| crystal | system | method | remark | result |
|---|---|---|---|---|
| conversion of one MoCl4(g) with 2 SiH4(g) to Mo(s), releasing 2 SiCl2(g) and 4 H2(g) | - | ωB97M(2) with measured sublimation enthalpies | the same calculation in ωB97M-V missed its lab check | reaction enthalpy at 298 K -0.42 eV |
| Ge-substituted 3C-SiC (F-43m, 1.56% of the Si sublattice, dopant concentration 7.6×10²⁰ cm⁻³) | periodically repeated neutral dopants, lattice constants fixed at the undoped r2SCAN values, no SOC | LAK on r2SCAN geometries | not checked against measurements | shift of the valence band edge on doping (aligned at the host's cores) 0.007 eV; spectral weight kept by the valence band edge 99 %; share of the valence band edge on Ge 0.7 %; shift of the conduction band edge on doping (aligned at the host's cores) 0.010 eV; spectral weight kept by the conduction band edge 100 %; share of the conduction band edge on Ge 1.2 % |
| CoSi2(110) surface | CaF2 type, unreconstructed, vicinal of (111), intact Si-Co-Si terrace layer, lowest-energy edge (PBEsol, midpoint μ), min. CN = 6 at Co, stoichiometric | LDA on rescaled PBEsol geometries | not checked against measurements | work function 5.2 eV |
| the reaction cyclo[C(CH3)CH2CH2CH2CH]* → cyclo[C(CH3)CH2CH2CHCH]* + H* on Al/Sc-terminated Al3Sc(111) | - | optB88-vdW//rev-vdW-DF2 | the same calculation in rev-vdW-DF2 missed its lab check | activation barrier from the adsorbed reactant 0.73 eV; energy of the transition state relative to the gas-phase reactant -0.01 eV |
| gas-phase dissociative ionization e⁻ + HfCl(NMe2) → HfCl⁺ + NMe2 + 2 e⁻ | - | PBE0-D3(BJ)//ωB97X-D3(BJ) | not checked against measurements; the spin-orbit correction may lower a closed shell slightly too much | thermochemical threshold energy at 0 K 10.92 eV |
| gaseous ReO2Cl2 | name: dichlorodioxorhenium | CCSD(T)//ωB97X-D3(BJ) | not checked against measurements | vertical ionization energy 9.17 eV; adiabatic ionization energy 8.80 eV; vertical electron affinity 2.46 eV; adiabatic electron affinity 2.91 eV; anion vertical detachment energy 3.17 eV |
| Bi-doped SiGe (F-43m, 7.3×10²⁰ cm⁻³, 3.12% of Ge sites substituted) | periodically doped ordered alloy, neutral impurities, r2SCAN cell parameters from before doping, excluding SOC | DFT-r2SCAN | not checked against measurements | energy of the conduction valley at L relative to the band edge (undoped host) 0.421 eV; change on doping in the energy of the conduction valley at L relative to the band edge 0.031 eV |
| CH4* → CH3* + H* on Ru(0001) | - | optB88-vdW//rev-vdW-DF2 | not checked against measurements | reaction energy (each species adsorbed separately) -0.31 eV |
| gallium zinc oxide (amorphous, 2 Ga per 1 Zn) | Ga atom (bonded to 4 O; 3.63 Å from the defect) at an O vacancy holding one H (charge -1; as H on metal; the missing O was bonded to 2 Ga and 1 Zn; nearest metals Ga at 1.4 Å, Zn at 1.5 Å, Ga at 2.1 Å, Zn at 3.1 Å and Ga at 3.3 Å) | HSE06 on r2SCAN geometries | such values missed their lab check; a learned potential made the glass; metals trap two of the electrons, and in HSE06 such forms are almost never as stable as charge +1; the sign means little, as η is near 1 | quadrupole coupling C_Q of ⁷¹Ga 19.4 MHz |
| the gas-phase reaction Ge(OMe)4 → Ge(OMe)3 + OMe | - | a collision-limit estimate on ωB97M(2)//PBE0-D3(BJ) | not checked against measurements | log10 of an upper bound on the high-pressure rate constant in s⁻¹ (200 °C) -22.9; log10 of an upper bound on the high-pressure rate constant in s⁻¹ (300 °C) -15.5; log10 of an upper bound on the high-pressure rate constant in s⁻¹ (400 °C) -10.3 |
| AbA BcB-stacked WS2 bilayer at 0° twist | under -4% biaxial strain, stacking listed bottom to top, anions in uppercase | HSE06 on r2SCAN+rVV10 geometries | not checked against measurements | calculated band gap 2.2 eV |
| gas-phase EI fragmentation ClF5 + e⁻ → [ClF4]⁺ + F + 2e⁻ | - | CCSD(T)//ωB97X-D3(BJ) | not checked against measurements | thermochemical threshold energy at 0 K 12.76 eV |
| amorphous hydrogenated silicon carbonitride (a-SiCN:H) containing 39 at.% hydrogen (Si36N22C28H54 model) | reaction Si-H + HCl → Si-Cl + H2 of one molecule with one Si-H bond, at one 1.5 Å bond picked for a low product, with the attacked Si bonded to 1 H, 1 N and 2 C, and the leaving H to 1 Si | rev-vdW-DF2 on r2SCAN+rVV10 geometries | not checked against measurements; the glass is a bond-switching model | energy of the molecule beside the bond before it reacts (relative to the free gas and the empty glass) -0.38 eV |
| Ga-doped tetragonal (P42/nmc) Hf0.5Zr0.5O2 with Ga on 6.25% of cation sites and compensating vacancies on 1.56% of O sites | in-plane lattice fixed to the polar phase's (001) plane at -1% biaxial strain, most stable orientation of this phase, one Hf15Zr15Ga2O63 special quasirandom structure | DFT (LDA) | not checked against measurements | mean optical permittivity 5.31 |
| 4-layer WSe2 with AbA BcB CaC AcA stacking | stacking listed bottom to top, anions in uppercase | DFT (LDA) | not checked against measurements | valence band maximum relative to the vacuum above -5.112 eV; conduction band minimum relative to the vacuum above -4.113 eV |
| aqueous cleavage of the B-N bond of B(OH)2-NHB(NH2)2 (a cluster model of boron nitride) by HF with H3O⁺ | associative alternative to the most favorable pathway found, 1 M etchant as a preformed complex, 3 added explicit waters | ωB97M-V/C-PCM//B3LYP-D4 | this method missed its lab check | Gibbs energy barrier at 25 °C (largest rise from the reactants or any minimum reached first) 66.5 kJ/mol |
| amorphous In-Ga oxide (In:Ga = 1:2) | O vacancy (charge +1; the missing O was bonded to 1 In and 2 Ga; nearest metals Ga at 1.5 Å, Ga at 2.1 Å, In at 2.2 Å, Ga at 3.4 Å and Ga at 3.4 Å) | DFT-r2SCAN | not checked against measurements; a learned potential made the glass; this form is never the stable one in HSE06 | standard deviation of the whole ESR pattern from In, Ga and H hyperfine splittings 166.1 mT; standard deviation of the whole ESR pattern from In, Ga and H hyperfine splittings (without the nucleus that adds most) 31.1 mT; participation ratio of the spin (as a share of a cell of about 180 atoms) 0.048 |
| the aqueous cleavage of the Zn-O bond of Zn(OH)(H2O)2-OIn(OH)2(H2O) (a cluster model of an oxide of In, Ga, Zn or Sn, such as IGZO or ITO) by acid hydrolysis with H3O⁺ | 3 further explicit waters, etchant at 1 mol/L, hydrolysis | PBE0-D3(BJ)/SMD//B3LYP-D4 | this method missed its lab check; the change with temperature is unreliable; the metal has fewer neighbors than in many solids, so may react far more easily than its film; the metal may hold too few waters; ωB97M-V's barriers on metals are below measured ones; forms with a further bridge, which can be much lower, were left out | log10 of the Eyring rate per bond in s⁻¹ (80 °C, 1 mol/L of etchant) 8.7; log10 of the Eyring rate per bond in s⁻¹ (160 °C, 1 mol/L of etchant) 9.3 |
| amorphous SiO2 on β-Ga2O3(-201) | O atom (bonded to 2 Si at 1.60 Å with an angle of 140°; 6.0 Å into the amorphous SiO2 from the interface) in a stack | r2SCAN ΔSCF on HSE06 geometries | atoms' shifts narrowly missed their lab check; one small model of the interface; includes this model's interface dipole | core-level O 1s binding-energy shift (relative to the mean line inside the β-Ga2O3) 1.28 eV |
| InGaZnO4 (amorphous, quench rate = 270 K/ps) | O atom (bonded to 2 In and 2 Ga; 3.30 Å from the defect) at an O vacancy (charge +2; the missing O was bonded to 2 In and 1 Zn; nearest metals Zn at 2.0 Å, In at 2.0 Å, In at 2.6 Å, Ga at 3.1 Å and Ga at 3.2 Å) | DFT-r2SCAN | such values missed their lab check; a learned potential made the glass | quadrupole coupling C_Q of ¹⁷O 3.56 MHz; field-gradient asymmetry η 0.41 |
| surface decomposition of CH2N* to HCN* + H* on the Si termination of NbSi2(10-12) | - | r2SCAN+rVV10//rev-vdW-DF2 | not checked against measurements; the surface itself rearranges | reaction energy (each species adsorbed separately) -0.01 eV |
| wurtzite Al0.75Sc0.25N with Y on 16.7% of the cation sites | (0001) film at 0% biaxial strain, one quasi-random Al28Sc12Y8N48 cell | DFT (LDA) | not checked against measurements | lattice constant a 3.335 Å; lattice constant c 4.969 Å |
| AlN(10-10) surface with one terminal Al-F bond per top-layer Al and one terminal N-H bond per top-layer N | etch step *AlF + *NH + HCl(g) → *AlF-Cl + *NH-H (HCl splitting its H-Cl bond over AlF and NH), periodic slab with a lateral area of 0.93 nm² | r2SCAN+rVV10 | charges from the smooth valence density | total Bader charge of the atoms that came from the gas (at the transition state) -0.22 e; total Bader charge of the atoms that came from the gas (with the products adsorbed) -0.29 e |
| Al-terminated D023 Al3Zr(101) with a flat, clean surface | cut with its top layer 0.49 Å above the next (Al) layer, termination variant 2, primitive surface cell | PBEsol + Boltzmann transport | the same calculation in r2SCAN missed its lab check on pure metals | diffuseness 1 - p of electron scattering (share of drift momentum lost, 0 if specular) 0.556; added resistivity times thickness per surface of a thick film (averaged over current directions) 27.32 μΩ cm nm; added resistivity times thickness per surface of a thick film (current along [010]) 7.33 μΩ cm nm; added resistivity times thickness per surface of a thick film (current along [10-1]) 47.33 μΩ cm nm; diffuseness 1 - p of electron scattering (share of drift momentum lost, 0 if specular) (before relaxation) 0.521; added resistivity times thickness per surface of a thick film (if it were fully diffuse) 49.10 μΩ cm nm |
| gas-phase reaction GaCl2(O2CH) → GaHCl2 + CO2 | - | ωB97M(2)//PBE0-D3(BJ) | not checked against measurements | reaction enthalpy at 298 K 74.6 kJ/mol |
| Si(100)-(2×1), with one OH and one H on each dimer, and every OH on the same side of the row | reaction O-[C3H9Si]* + MoO2Cl2 → O-MoOCl2(O[C3H9Si])* at a full inhibitor layer of (dimethylamino)trimethylsilane (bound by SiMe3(NMe2) + H* → SiC3H9* + C2H7N; 3.4 per nm²), less one molecule per cell,, 1.18 nm² cell | r2SCAN+rVV10 | not checked against measurements | transition-state energy (relative to the separated reactants) 0.76 eV; activation barrier (from the adsorbed state) 1.58 eV; reaction energy (from the separated reactants to the adsorbed products) -0.64 eV |
| Langmuir–Hinshelwood step WOF4* + AlH3* → AlH3F* + WOF3* on W(110) | - | RPBE//rev-vdW-DF2 | - | activation barrier from the separately adsorbed reactants 0.74 eV |
| gas-phase reaction Ir(C5Me5)(CO)2 → Ir(C5Me5)(CO) + CO | - | PBE0-D3(BJ) | not checked against measurements; a ground state's spin is unsure | bond dissociation enthalpy at 298 K 291.6 kJ/mol; reaction entropy at 298 K and 1 bar 179 J/(mol K) |
| clean wurtzite ZnO(10-10) surface | reaction ZnCl2* + PMe3(g) → ZnCl2(PMe3)* at a top Zn atom (originally bonded to 3 O), lateral cell area of 1.34 nm² | HSE06-D3(BJ)//r2SCAN+rVV10 | not checked against measurements; a state may be metastable | reaction energy of the ligand's uptake -1.51 eV |
| two-atom system of uncharged Li and Cr in free space | state: lowest found, energy reference: free atoms | scalar-relativistic Hartree-Fock | not checked against measurements | interaction energy (0.07 Å apart) 9115.0 eV; interaction energy (0.1 Å apart) 5388.7 eV; interaction energy (0.125 Å apart) 3798.4 eV; interaction energy (0.15 Å apart) 2816.2 eV; interaction energy (0.2 Å apart) 1685.0 eV; interaction energy (0.25 Å apart) 1068.8 eV |
| an isolated pair of neutral Ti and Kr atoms | lowest electronic state found | scalar-relativistic r2SCAN | - | energy of the next electron configuration found above the lowest (1.8 Å apart) 0.02 eV; energy of the next electron configuration found above the lowest (2 Å apart) 0.18 eV; energy of the next electron configuration found above the lowest (2.2 Å apart) 0.21 eV; energy of the next electron configuration found above the lowest (2.4 Å apart) 0.19 eV; energy of the next electron configuration found above the lowest (2.6 Å apart) 0.15 eV; energy of the next electron configuration found above the lowest (2.8 Å apart) 0.12 eV |
| indium zinc oxide (amorphous, 1 In per 3 Zn) | In atom (bonded to 6 O at 2.13 to 2.38 Å), melt-quench model no. 2, without defects | HSE06 on r2SCAN geometries | such values missed their lab check, which had only other elements; a learned potential made the glass | quadrupole coupling C_Q of ¹¹⁵In 129 MHz |